Simulation summary

[DFT-r2SCAN] 3C-SiC (F-43m) with Sb on 0.926% of the C sites (4.5×10²⁰ cm⁻³), periodic array of neutral dopants, at the undoped r2SCAN lattice, no spin-orbit coupling (remark: the same calculation in HSE06 missed its lab check): optical effective mass of the undoped host in the rigid-band approximation at the same electron concentration = 0.327 m_e, unscreened plasma energy E_p for an equal density of conduction electrons in the frozen band structure of the undoped crystal = 1.38 eV
[LAK on r2SCAN geometries] boron-doped Si3Ge (P-4m2) containing 7.5×10²⁰ cm⁻³ of substitutional B_Si (2.08% of that sublattice), ordered alloy, periodic array of neutral dopants, site beside 4 Si, at the undoped r2SCAN lattice, site symmetry -42m, no spin-orbit coupling (remark: the same calculation in HSE06 missed its lab check; another form is close in energy, and other methods may prefer it): Drude effective mass for an equal density of holes in the rigid bands of the undoped host = 0.359 m_e, unscreened plasma energy of the undoped host in the rigid-band approximation at the same hole concentration = 1.70 eV
[DFT-r2SCAN] tellurium-doped Si3Ge (P-4m2) containing 7.5×10²⁰ cm⁻³ of substitutional Te_Si (2.08% of that sublattice), ordered alloy, periodic array of neutral dopants, site beside 2 Si and 2 Ge, at the undoped r2SCAN lattice, site symmetry mm2, no spin-orbit coupling (remark: the same calculation in HSE06 missed its lab check; another form is close in energy, and other methods may prefer it): optical effective mass of the undoped host in the rigid-band approximation at the same electron concentration = 0.461 m_e, unscreened plasma energy E_p for an equal density of conduction electrons in the frozen band structure of the undoped crystal = 2.12 eV
[DFT-r2SCAN] aluminum-doped Si3Ge (P-4m2) containing 1.9×10²⁰ cm⁻³ of substitutional Al_Ge (1.56% of that sublattice), ordered alloy, neutral dopants in a periodic supercell, undoped r2SCAN lattice parameters, without SOC (remark: the same calculation in HSE06 missed its lab check): Drude effective mass for an equal density of holes in the rigid bands of the undoped host = 0.315 m_e, unscreened plasma energy of the undoped host in the rigid-band approximation at the same hole concentration = 0.908 eV
[HSE06 on r2SCAN geometries] hexagonal SiC (4H, P6₃mc) with 1.0×10²¹ Al atoms/cm³ occupying 2.08% of the Si positions, uncharged dopants in a regular array, each on a hexagonal site next to 4 carbon atoms, r2SCAN lattice as before doping, 3m symmetry at the dopant, SOC ignored (remark: this method missed its lab check; another form is close in energy, and other methods may prefer it): Drude effective mass for an equal density of holes in the rigid bands of the undoped host = 1.03 m_e, unscreened plasma energy of the undoped host in the rigid-band approximation at the same hole concentration = 1.16 eV
[LAK on r2SCAN+rVV10 geometries] P-doped 2H-MoS2 (P63/mmc) with 2.08% of S sites substituted (7.7×10²⁰ cm⁻³), layered bulk, neutral dopants in a periodic supercell, undoped r2SCAN+rVV10 lattice parameters, without SOC (remark: the same calculation in HSE06 missed its lab check): Drude effective mass for an equal density of holes in the rigid bands of the undoped host = 0.853 m_e, unscreened plasma energy of the undoped host in the rigid-band approximation at the same hole concentration = 1.11 eV
[TASK on r2SCAN geometries] 3C-SiC (F-43m) with P on 3.7% of the C sites (1.8×10²¹ cm⁻³), periodic array of neutral dopants, at the undoped r2SCAN lattice, no spin-orbit coupling (remark: the same calculation in HSE06 missed its lab check): optical effective mass of the undoped host in the rigid-band approximation at the same electron concentration = 0.356 m_e, unscreened plasma energy E_p for an equal density of conduction electrons in the frozen band structure of the undoped crystal = 2.63 eV